- Cu diffusion along the Σ7 (21-30)[0001] symmetric tilt grain boundary in hcp Ru: r²SCAN (remark: this method missed its lab check) migration barrier of the pair of substitutional Cu and a vacancy on Ru sites (along [4-510]) 2.54 eV, migration barrier of the Cu interstitial or interstitialcy (along [0001]) 1.34 eV